Computed values

Within r2SCAN with spin–orbit coupling, electron carriers in hexagonal mercury(II) oxide is found to have a Seebeck coefficient (1e+18 cm⁻³ doping, 300 K) of -588 μV/K, a Seebeck coefficient (1e+19 cm⁻³ doping, 300 K) of -390 μV/K, a Seebeck coefficient (1e+20 cm⁻³ doping, 300 K) of -192 μV/K and a Seebeck coefficient (1e+21 cm⁻³ doping, 300 K) of -35 μV/K.